When CH$_2$CH$_2$I on Ir(111) with 7.8 preadsorbed Cl atoms per nm² (1.03 nm² cell) is calculated with optB88-vdW//rev-vdW-DF2 (remark: the same calculation in rev-vdW-DF2 missed its lab check on clean surfaces; the search may have missed a lower arrangement of the layer), the formation energy referenced to gas-phase CH$_4$, HI and H$_2$ is 1.86 eV and the change in adsorption energy relative to the clean surface (positive = weaker binding) is 1.46 eV.

We ran optB88-vdW//rev-vdW-DF2 on Ni(CH2CHCH2)Cp adsorbed on Ni/Si-terminated NiSi(111) precovered with 7.8 Ni per nm² (1.16 nm² cell) (remark: the same calculation in rev-vdW-DF2 missed its lab check on clean surfaces) and found that its formation energy w.r.t. Ni(CH2CHCH2)(C5H5)(g) is -3.54 eV.

When Ta(NH3)Cp2 adsorbed on N-terminated ε-TaN(10-11) is calculated with r²SCAN+rVV10//rev-vdW-DF2 (remark: the same calculation in rev-vdW-DF2 missed its lab check), the formation energy referenced to solid Ta and gas-phase CH$_4$, NH$_3$ and H$_2$ is 8.17 eV.

We ran optB88-vdW//rev-vdW-DF2 on CH$_3$CH$_2$O on Rh(111) with 9.9 preadsorbed F atoms per nm² (1.01 nm² cell) (remark: the same calculation in rev-vdW-DF2 missed its lab check on clean surfaces) and found that its formation energy referenced to gas-phase CH$_4$, H$_2$O and H$_2$ is 0.98 eV and its change in adsorption energy relative to the clean surface (positive = weaker binding) is -0.12 eV.

We ran HSE on oxygen vacancy near the a-HfO$_2$/a-Al$_2$O$_3$ interface (3.0 Å into the amorphous Al2O3 from interface 1, at a site bonded to 3 Al, Fermi level at the VBM of amorphous HfO2, against O2 molecules) (remark: one site in one model; not checked against measurements) and found that its defect formation energy E$_f$ for q = 0 is 6.27 eV.

When Ga_Al near the a-Al$_2$O$_3$/a-InGa$_3$Zn$_2$O$_8$ interface (1.2 Å into the amorphous Al2O3 from interface 2, at a site bonded to 4 O, Fermi level at the VBM of amorphous InGa3Zn2O8, against α-Ga and fcc Al) is calculated with HSE (remark: one site in one model; includes a wider rearrangement of the stack; a hybrid's energy for a metal is a doubtful reference; not checked against measurements), the defect formation energy E$_f$ for q = 0 is 2.84 eV.

When SiH$_2$I adsorbed on the CH$_3$CH(CH$_3$)O-precovered, Si-terminated C54-TiSi$_2$(111) surface (4.4 CH$_3$CH(CH$_3$)O/nm²) (1.36 nm² cell) is calculated with RPBE//rev-vdW-DF2 (remark: the same calculation in rev-vdW-DF2 missed its lab check on clean surfaces; the surface itself rearranges; the layer rearranges into a higher form than its reference, and a lower one may exist; the layer has a lower arrangement that the search missed; the search may have missed a lower arrangement of the layer), the formation energy referenced to gas-phase SiH$_4$, HI and H$_2$ is 1.00 eV and the change in adsorption energy relative to the clean surface (positive = weaker binding) is 1.80 eV.

When SiH$_2$Cl on Mo$_3$Si(110) with Si termination and an F precoverage of 14.8 per nm² (1.35 nm² cell) is calculated with r²SCAN+rVV10//rev-vdW-DF2 (remark: the same calculation in rev-vdW-DF2 missed its lab check on clean surfaces; the surface itself rearranges; the layer rearranges into a lower form than its reference; the layer has a lower arrangement that the search missed; may include a further rebuilding of the surface), the formation energy referenced to gas-phase SiH$_4$, HCl and H$_2$ is -0.90 eV and the change in adsorption energy relative to the clean surface (positive = weaker binding) is 1.12 eV.

When a P vacancy near the interface of pseudomorphic In0.5Ga0.5P on GaAs(001) (6.3 Å into the In0.5Ga0.5P from interface 1, at a site bonded to 2 Ga + 2 In, Fermi level at the VBM of GaAs, against black P) is calculated with HSE (remark: one site in one model; not checked against measurements), the defect formation energy E$_f$ for q = +1 is 2.11 eV, the defect formation energy E$_f$ for q = 0 is 2.95 eV, the defect formation energy E$_f$ for q = -1 is 3.78 eV and the defect formation energy E$_f$ for q = -2 is 5.12 eV.

We ran HISS on interstitial O near the SiO$_2$/4H-SiC interfaces on both polar faces (model 3) (0.7 Å into the amorphous SiO2 from interface 1, the Si face, (0001), of 4H-SiC against SiO2, bonded to 1 C + 1 Si at charge +2, bonded to 2 Si at charge -2, Fermi level at the VBM of 4H-SiC, against O2 molecules) (remark: one site in one model; not checked against measurements) and found that its defect formation energy E$_f$ for q = +2 is -5.37 eV, its defect formation energy E$_f$ for q = +1 is -4.44 eV, its defect formation energy E$_f$ for q = 0 is -3.86 eV and its defect formation energy E$_f$ for q = -2 is 4.30 eV.

We ran RPBE//rev-vdW-DF2 on adsorbed CH$_2$NCH on Pt(111) (remark: the same calculation in rev-vdW-DF2 missed its lab check) and found that its formation energy referenced to gas-phase CH$_4$, NH$_3$ and H$_2$ is 3.50 eV.

When atomic Si adsorbed on Si-terminated MnP-type RhSi(011) (axes b < a < c) precovered with 13.9 F per nm² (1.58 nm² cell) is calculated with r²SCAN+rVV10//rev-vdW-DF2 (remark: the same calculation in rev-vdW-DF2 missed its lab check on clean surfaces; the surface itself rearranges; the layer rearranges into a lower form than its reference; the layer has a lower arrangement that the search missed; the search may have missed a lower arrangement of the layer; may include a further rebuilding of the surface; the layer is metastable), the ΔE$_{form}$ (ref. SiH$_4$(g) and H$_2$(g)) is -0.22 eV and the change in adsorption energy relative to the clean surface (positive = weaker binding) is 0.24 eV.

When SiH3SiH2SiH2 adsorbed on Ru/Si-terminated CsCl-type RuSi(110) precovered with 6.2 CO per nm² (0.97 nm² cell) is calculated with RPBE//rev-vdW-DF2 (remark: the same calculation in rev-vdW-DF2 missed its lab check on clean surfaces), the ΔE$_{form}$ (ref. SiH$_4$(g) and H$_2$(g)) is 0.14 eV.

We ran HSE on an O vacancy near the o-HfO$_2$(100)/a-SiO$_2$ interface (5.7 Å into the amorphous SiO2 from interface 1, at a site bonded to 2 Si, Fermi level at the VBM of orthorhombic HfO2, against O2 molecules) (remark: one site in one model; not checked against measurements) and found that its defect formation energy E$_f$ for q = 0 is 5.39 eV.

We ran optB88-vdW//rev-vdW-DF2 on CH$_3$CHOH adsorbed on Ru(0001) precovered with 1.3 dmbd per nm² (1.59 nm² cell, dmbd: 2,3-dimethylbutadiene) (remark: the same calculation in rev-vdW-DF2 missed its lab check on clean surfaces) and found that its formation energy referenced to gas-phase CH$_4$, H$_2$O and H$_2$ is 1.31 eV.

We ran RPBE//rev-vdW-DF2 on HfHCpN adsorbed on Hf/N-terminated HfN(100) (remark: the same calculation in rev-vdW-DF2 missed its lab check) and found that its formation energy referenced to solid Hf and gas-phase CH$_4$, NH$_3$ and H$_2$ is 4.45 eV.